DFT results

NiAl (Pm-3m), in tension along [211], other stresses relaxed by r2SCAN meta-GGA → length of the most stretched Ni–Ni bond at 0% tensile strain 2.860 angstrom, length of the most stretched Ni–Ni bond at 1% tensile strain 2.890 angstrom, length of the most stretched Ni–Ni bond at 2.5% tensile strain 2.939 angstrom, length of the most stretched Ni–Ni bond at 5% tensile strain 3.026 angstrom, length of the most stretched Ni–Ni bond at 7.5% tensile strain 3.118 angstrom, length of the most stretched Ni–Ni bond at 10% tensile strain 3.213 angstrom